Calculated properties

Formula & Symmetry & Theory & Calculated minimum direct energy gap [eV] \\
\hline
ordered Ge0.25Si0.75O2 & C2, no. 5 & GW (G0W0@PBE) & 8.076 \\